compound, space group, system, method, remark, result
monoclinic HfO2(-111) ALD starting surface with 2.3 terminal hydroxyls and 2.3 bridging hydroxyls (OH) per nm², -, "reaction OH* + EtSH → SEt* + H2O (surface group's replacement), 1.31 nm² slab cell", r²SCAN+rVV10, -, "transition-state interatomic distance of the H–O bond made in the reaction 1.42 Å; transition-state interatomic distance of the Hf–S bond made in the reaction 2.77 Å; TS bond length of the S–H bond that is cleaved 1.51 Å; TS bond length of the Hf–O bond that is cleaved 2.08 Å; lower bound on ν‡ (imaginary mode, absolute value) 347 cm-1"
a bilayer of α-In2Se3 (fourfold side down) on α-In2Se3 (fourfold side up) sliding from AcBbA BcCaB to AcBbA CaAbC stacking, -, "at -4% biaxial strain, sites lettered from the bottom, anions in capitals", rev-vdW-DF2, "not checked against measurements; a layer's own planes slip at some shifts, so it may keep its form only by symmetry; sensitive to the choice of valence shells", interlayer binding energy per unit area 16.21 meV/Å²; theoretical shear strength for interlayer slip 270 MPa
YAl3N4, Cm, "Na on Y's site, an ordered alloy", DD-RSH-CAM, this charge state isn't settled, "d_min(Na–N), q = -2 2.16 Å; off-center displacement of Na (charge state -2) 0.05 Å"
amorphous In-Ga-Zn oxide (In:Ga:Zn = 4:1:1), -, "O atom (bonded to 3 In and 1 Ga; 3.72 Å from the defect) at an O vacancy (charge 0; the missing O was bonded to 3 In and 1 Zn; nearest metals In at 1.7 Å, In at 2.1 Å, Zn at 2.3 Å, In at 2.4 Å and Zn at 3.3 Å)", DFT (r2SCAN), not checked against measurements; a learned potential made the glass; it may ionize in a larger cell; with the core hole its sign may differ, initial-state chemical shift of the O 1s binding energy from its mean in the defect-free film 0.53 eV; change in the atom's initial-state O 1s binding energy on introducing the defect -0.06 eV
InGaZnO4, #10, "Mn substitutional on Ga (Mn_Ga), Ga and Zn ordered in rows, charge 0, spin 2, about Cs symmetry, nucleus: O with 1 Ga at 1.87 Å, 1 Mn at 1.97 Å and 1 Zn at 1.98 Å, 1.97 Å from the atom with the most spin, mean of 2 alike", r²SCAN on HSE06 geometries, -, ¹⁷O quadrupole coupling constant 4.16 MHz; spin density integrated over the atom's Voronoi cell 0.069 electrons
reaction TiCl4* + SiI3* → TiCl3* + SiClI3* on Si-terminated TiSi(210) (axes b < c < a), -, -, rev-vdW-DF2, this method puts whole depositions too far uphill; an adsorbate has partly split, "energy change of the surface reaction, each species adsorbed on its own 0.48 eV"
clean Mo(110), -, "Cl atom (bonded to 3 Mo of the surface; one of 2 alike) of the adsorbed product of the step WCl4* → WCl3* + Cl* (earlier: WCl5 dissociates at its bond to Cl), θ = 0.89 nm⁻²", r²SCAN ΔSCF on r²SCAN+rVV10 geometries, "its lab check passed, but had no case like this; the product may have lower forms", "E_B(Cl 2p3/2) (E_F = 0, calibrated to one experimental line) 199.28 eV"
"m-Hf0.5Zr0.5O2 (-111) slab in vacuum (P21/c, 5 cation layers)", -, "alternating Hf/Zr layers, coverage of 3 H2O per 44 Å² surface cell on each side", one-shot HSE06 on r²SCAN+rVV10 orbitals and geometries, the same calculation in r2SCAN+rVV10 missed its lab check, "E_surf (mean of both faces, relative to the crystal and free H2O at 0 K) -0.1 J/m2; adsorption energy per H2O relative to the bare film (negative if favorable) -1.050 eV"
"dissociative electron ionisation of an isolated CF3O molecule into CF3⁺, atomic oxygen and 2 outgoing electrons", -, parent molecule: trifluoromethoxy radical, ωB97M-V//ωB97X-D3(BJ), not checked against measurements, thermochemical reaction threshold ΔE(0 K) 13.20 eV
reactant complex of the gas-phase abstraction Rh(acac)(cod) + OH → Rh(cyclo[CH2CH2CHCHCH2CHCHCH])(acac) + H2O, -, "doublet; acac: acetylacetonate, cod: 1,5-cyclooctadiene", ωB97X-D3(BJ), -, C-H bond length (bond that breaks during the reaction) 1.10 Å; C-H Mayer bond order (bond broken by the reaction) 0.94; r(O–H) for the bond made in the reaction 3.96 Å; bond order (Mayer) of the O–H bond formed on going from reactants to products 0.00
"bare Si(100), with buckled dimers (p(2×2))", -, "Si atom (bonded to 4 I) of intact adsorbed SiI4, coverage 0.85 per nm²", PBEsol ΔSCF on r²SCAN+rVV10 geometries, "not checked against measurements; at best metastable, as a reacted form is lower; less sure, as electrons probably drifted into a level that the hole pulls down", "Si 2p3/2 XPS peak shift in binding energy, referenced to Si with 4 bonded I neighbours in SiI4 vapour -1.97 eV"
Ir, #225, "H atoms randomly occupying interstitial sites, concentration of 5.8 per 100 host sites", DFT (PBEsol), -, density 22.4 g/cm3; volume dilatation referred to a perfect lattice of as many sites (uncertain by no less than 0.5 percentage points) 1.1 %